Computed values

| Crystal | System | Method | Remark | Stable charge state at the VBM of GaN [e] | Lowest-energy charge state with the Fermi level at the GaN CBM [e] |
|---|---|---|---|---|---|
| V_O near the SiO2/GaN interface on the polar faces of GaN | 1.4 Å deep in a-SiO2 on N-face GaN (000-1), interface 2, 2 Si neighbours | r2SCAN | one site in one model; shallow levels aren't counted; includes a wider rearrangement of the stack | 2 | 0.00 |